Simulation summary

We ran ωB97X-D3(BJ) on the encounter complex for gas-phase conversion of Zr(CH3)2Cl2 and Al(CH3)3 into Zr(CH3)3Cl and Al(CH3)2Cl by ligand exchange (multiplicity = 1) and found that its Al-Cl internuclear distance for the bond formed in going from reactants to products is 4.40 Å and its aluminum-chlorine bond order from Mayer analysis for the bond that the reaction forms is 0.00.

We ran ωB97X-D3(BJ) on an intermediate of the gas-phase ligand exchange VOCl3 + Al(N(CH3)2)3 → VO(N(CH3)2)Cl2 + Al(N(CH3)2)2Cl (S = 0, new bonds formed and old bonds not yet broken) and found that its Al-Cl internuclear distance for the bond formed in going from reactants to products is 2.23 Å and its aluminum-chlorine bond order from Mayer analysis for the bond that the reaction forms is 0.70.

When the post-reaction complex of the ligand exchange WCl5 + Al(C2H5)3 → W(C2H5)Cl4 + Al(C2H5)2Cl in the gas phase (spin-1/2 state) is calculated with ωB97X-D3(BJ), the Al-Cl internuclear distance for the bond formed in going from reactants to products is 2.27 Å and the aluminum-chlorine bond order from Mayer analysis for the bond that the reaction forms is 0.66.

We ran ωB97X-D3(BJ) on a reaction intermediate of Sn(CH3)Cl + Al(CH3)3 → Sn(CH3)2 + Al(CH3)2Cl (ligand exchange, gas phase) (S = 0, new bonds formed and old bonds not yet broken) and found that its Al-Cl internuclear distance for the bond formed in going from reactants to products is 2.28 Å and its aluminum-chlorine bond order from Mayer analysis for the bond that the reaction forms is 0.65.

We ran ωB97X-V on the TS for the homogeneous vapor-phase exchange of ligands that converts MoO(CH3)2Cl2 and Al(CH3)3 into MoO(CH3)3Cl and Al(CH3)2Cl (reaction path with 2S+1 = 1) and found that its Al···Cl separation in the nascent bond is 2.42 Å and its Mayer's bond order for the nascent aluminum-chlorine bond is 0.37.

We ran ωB97X-D3(BJ) on the post-reaction complex of the ligand exchange SnHCl + AlH3 → SnH2 + AlH2Cl in the gas phase (multiplicity = 1) and found that its Al-Cl internuclear distance for the bond formed in going from reactants to products is 2.11 Å and its aluminum-chlorine bond order from Mayer analysis for the bond that the reaction forms is 1.15.

We ran ωB97X-D3(BJ) on the product complex of the gas-phase ligand exchange VCl4 + AlH(CH3)2 → VHCl3 + Al(CH3)2Cl (doublet) and found that its Al-Cl internuclear distance for the bond formed in going from reactants to products is 2.29 Å and its aluminum-chlorine bond order from Mayer analysis for the bond that the reaction forms is 0.60.